Calculations on bismuth oxide iodate (Pca2_1) with r2SCAN+D4 yield an enthalpy of formation of -0.84 eV/atom. With DFT (r2SCAN), we obtain for Al5Si (P4/mmm) an enthalpy of formation of 0.10 eV/atom.